DFT (PBEsol) run on hexagonal Mn4GaC2As (#187), at 1.5 gigapascals finished: net spin moment = 0.80 μB per atom
PBEsol+SOC run on cubic KFeO3 (#221), parallel spin alignment finished: net spin moment = 0.79 μB per atom